DFT results

compound & space group & case & theory & remark & result \\
\hline
gamma-Ge3N4 & Fd-3m & - & GGA-PBE & - & calculated widest gap near the Fermi level 1.867 eV; calculated gap between filled and empty levels 1.867 eV \\
indium aluminum nitride (In2AlN3) & P3m1 & - & LDA & - & calculated widest gap near the Fermi level 0.408 eV; calculated gap between filled and empty levels 0.408 eV \\
sodium aluminum phosphide (Na3AlP2) & Ibam & Te-for-P substitution, 25% Te substitution & WC & - & calculated widest gap near the Fermi level 1.286 eV; calculated gap between filled and empty levels 0.000 eV \\
Ir2SbAsS2 & P21 & Si substituting for Sb, 1 in 4 & mBJ & - & calculated widest gap near the Fermi level 1.627 eV; calculated gap between filled and empty levels 0.000 eV \\
rubidium tin oxide (Rb2SnO2) & P212121 & neutral O vacancy (4-fold site), 40-site supercell & B3LYP & - & calculated widest gap near the Fermi level 2.286 eV; calculated gap between filled and empty levels 2.286 eV \\
Sn3GeSi2N8 & Pm & C-for-N substitution (site 2 of 8), 6.25% C substitution & HSE & doubtful & calculated widest gap near the Fermi level 1.874 eV \\
mercury aluminum sulfide (Hg3Al2S6) & R3 & Sn-for-Al substitution (site 1 of 2), site fraction 1/6 & HSE & - & calculated widest gap near the Fermi level 0.806 eV; calculated gap between filled and empty levels 0.698 eV; net spin moment of the cell 1 μB; largest spin moment on one atom 0.193 μB \\
scandium indium nitride (ScInN2) & I41/amd & - & vdW-DF-C09 & - & calculated widest gap near the Fermi level 1.549 eV; calculated gap between filled and empty levels 1.549 eV \\